Relaxed structures from a DFT study of the reaction SiH2I2* → SiH2I* + I* on Si-terminated NbSi2(10-12) precovered with 9.1 Cl per nm²

They can include metastable forms and reference structures, such as a clean host or a free molecule. Learned potentials proposed many of the starting structures, and made any amorphous part.

A slab (Cl14Nb27Si60), relaxed in rev-vdW-DF2 with the first 45 atoms held:
101
Lattice="14.3393 0 0 -4.658 10.7008 0 0 0 27.5" pbc="T T F"
Si 10.837 1.617 6
Si 6.56 2.243 6.037
Si -0.275 5.184 6
Si 9.787 5.81 6.037
Si 2.952 8.751 6
Si -1.325 9.377 6.037
Si 13.782 0.504 6.487
Si 2.67 4.071 6.487
Si 5.897 7.638 6.487
Nb 8.364 0.541 6.881
Si 4.105 1.081 6.863
Nb 11.592 4.108 6.881
Si 7.332 4.648 6.863
Nb 0.479 7.674 6.881
Si 10.559 8.215 6.863
Nb 0.284 2.986 7.313
Nb 3.511 6.553 7.313
Nb 6.738 10.12 7.313
Nb 1.702 0.082 7.744
Nb 4.929 3.648 7.744
Nb 8.156 7.215 7.744
Si 9.119 3.031 7.763
Si -1.993 6.598 7.763
Si 1.234 10.165 7.763
Si 12.238 1.901 8.138
Si 1.126 5.468 8.138
Si 4.353 9.035 8.138
Si 6.803 2.023 8.588
Si 2.526 2.649 8.626
Si 10.03 5.59 8.588
Si 5.753 6.216 8.626
Si -1.082 9.157 8.588
Si 8.981 9.783 8.626
Si 9.748 0.911 9.076
Si -1.364 4.478 9.076
Si 1.863 8.045 9.076
Nb 4.331 0.947 9.47
Si 0.071 1.487 9.451
Nb 7.558 4.514 9.47
Si 3.298 5.054 9.451
Nb 10.785 8.081 9.47
Si 6.525 8.621 9.451
Nb 10.589 3.393 9.901
Nb -0.523 6.96 9.901
Nb 2.704 10.526 9.901
Nb 11.995 0.478 10.237
Nb 0.894 4.068 10.301
Si 8.299 7.013 10.323
Nb 4.124 7.584 10.274
Si -2.763 10.604 10.343
Si 5.093 3.454 10.375
Si 8.212 2.278 10.693
Si 11.439 5.871 10.672
Si 0.311 9.411 10.726
Si 12.873 3.072 11.148
Si 5.994 5.985 11.231
Si 1.714 6.644 11.213
Si 9.205 9.567 11.218
Si 4.946 10.203 11.237
Si 2.623 2.502 11.419
Si 5.702 1.312 11.681
Si 8.934 4.919 11.695
Si -2.182 8.487 11.77
Nb 0.251 1.336 12.013
Nb 3.578 5.018 11.959
Si 10.449 1.814 12.073
Si -0.728 5.407 12.059
Nb 6.768 8.57 12.064
Si 2.444 9.036 12.157
Nb 9.813 7.34 12.384
Nb 3.395 0.187 12.467
Nb 6.6 3.702 12.575
Si 12.265 0.277 12.78
Nb 7.944 0.883 12.839
Nb 11.184 4.401 12.806
Si 4.455 8.03 12.847
Nb 0.06 7.895 12.872
Si 7.502 6.396 13.128
Si 1.328 4.9 13.227
Si 4.172 2.803 13.282
Si -3.651 9.966 13.274
Si 9 3.142 13.389
Si 12.72 2.492 13.508
Si -2.265 6.673 13.47
Si 1.004 10.207 13.709
Si 0.704 2.828 14.132
Cl 4.057 6.325 14.101
Si 6.378 9.413 14.618
Cl 6.648 2.114 14.695
Cl 9.708 8.581 14.694
Cl 6.851 5.216 14.781
Cl 1.162 6.455 14.817
Cl 2.501 0.047 14.89
Cl 4.491 10.591 14.919
Cl 9.968 3.962 15.13
Cl -1.531 7.698 15.171
Cl 3.649 3.067 15.332
Cl 12.187 0.085 15.834
Cl 1.202 9.932 15.791
Cl 0.428 2.673 16.192
Cl 6.033 8.052 16.184
